Within r2SCANh, BiTaO4 (Pnna) is found to have a magnetization M of 0.00 μB/atom.